hydroxylated MgO(111), with 13.1 bridging OH per nm², Si atom (bonded to 4 Cl, and to O of the surface) of intact adsorbed SiCl4, coverage 1.09 per nm²; HSE06 ΔSCF on r2SCAN+rVV10 geometries (remark: its lab check passed, but had no case like this; a bond of the surface opens); Si 2p3/2 binding energy (referenced to the vacuum level of the adsorbate-free surface, calibrated to one measured line) 106.38 eV
molybdenum disilicide (MoSi$_{2}$) (I4/mmm), (110) surface plane, C11b-type, relaxed 1×1 slab of thickness 15.8 Å, cleaved between layers 2.26 Å apart, each face terminated by Mo and Si, outermost Si site; DFT-r2SCAN; vertical shift from the bulk lattice site (positive towards the vacuum) -0.02 Å; lateral displacement relative to the bulk-terminated position 0.02 Å; QTAIM atomic charge -0.09 e; minimum Si-Si distance 2.544 Å
silicon-I, complex of a substitutional Ga dopant and a substitutional Ga dopant, charge 0, atom: Si with 3 Si at 2.34 to 2.37 Å and 1 Ga at 2.36 Å, 2.4 Å from the defect; PBEsol ΔSCF on r2SCAN geometries (remark: such values missed their lab check; one k-point can split like atoms by about 0.3 eV; the frozen core may make Si's shifts 10 to 20% too large); Si 2p BE shift vs. pristine crystal -0.29 eV
clean TiN(100), C atom (bonded to 3 H and Al; one of 2 alike) of intact adsorbed AlMe2(OiPr), coverage 0.86 × 10¹⁴ cm⁻²; r2SCAN on r2SCAN+rVV10 geometries (remark: the hole is probably overscreened in this small cell); Bader charge of C with the core hole (hole charge included) -1.39 e; core-hole-induced increase in the adsorbate's Bader electron count (overestimates CT) 0.44
MgAg$_{2}$In (Fm$\bar{3}$m); DFT-r2SCAN (remark: not checked against measurements; the lattice has imaginary phonons at 295 K in one or more functionals); Mg-s fraction of the projected DOS at the Fermi energy 4 %; Mg-p fraction of the projected DOS at the Fermi energy 5 %; Ag-s fraction of the projected DOS at the Fermi energy 8 %; Ag-p fraction of the projected DOS at the Fermi energy 11 %; Ag d contribution to the projected density of states at the Fermi level 9 %; In-s fraction of the projected DOS at the Fermi energy 7 %
an isolated pair of neutral Cl and Sc atoms, lowest electronic state found, spin-unrestricted; scalar-relativistic r2SCAN; net number of unpaired spins at a separation of 0.25 Å 0.00; net number of unpaired spins at a separation of 0.3 Å 2; net number of unpaired spins at a separation of 0.35 Å 0.00; net number of unpaired spins at a separation of 0.4 Å 0.00; net number of unpaired spins at a separation of 0.45 Å 0.00; net number of unpaired spins at a separation of 0.5 Å 4
gas-phase reaction AlMe2(iBu) → AlMe2 + iBu; CCSD(T)//PBE0-D3(BJ) (remark: not checked against measurements); bond-breaking enthalpy at 298 K 329.2 kJ/mol
gaseous TiCl3Br, name: bromotrichlorotitanium; ωB97X-D3(BJ); stockholder (Hirshfeld) charge on Ti 0.39 e; Hirshfeld atomic charge of each Cl -0.10 e; stockholder (Hirshfeld) charge on Br -0.07 e